[PET-MAD-S 1.6 (machine-learned potential)] delafossite PdCoO2(11-20), film 7.2 angstroms in thickness: surface energy σ = 1.95 J m-2
[PBEsol] Ti3MoN2(100) [Imm2, No. 44], film 4.1 angstroms in thickness: surface energy σ = 2.02 J m-2
[EAM (force field)] W2Ag [Fmmm], (010) surface, 8.9 Å film: surface energy σ = 1.85 J m-2
[PBE] NaCl-type YbS(001), film 8.5 angstroms in thickness: surface energy σ = 0.55 J m-2
[SevenNet-l3i5 (machine-learned potential)] W2Ni3Si(10-10) [P63/mmc, No. 194], film 4.1 angstroms in thickness: surface energy σ = 3.09 J m-2
[MACE-MPA-0 (machine-learned potential)] LaFePtSi2 [I-4m2], (100) surface, 4.1 Å film: surface energy σ = 1.46 J m-2
[PET-OMAD-S (machine-learned potential)] TlSe [I4/mcm], (101) surface, 7.8 Å film: surface energy σ = 0.39 J m-2
[PBE] SiO2(010) [Pna21, No. 33], film 10.7 angstroms in thickness: surface energy σ = 1.89 J m-2; vs measured: SiO2 (phase not stated): mean surface energy = 0.287 J/m² (surface free energy in vacuo)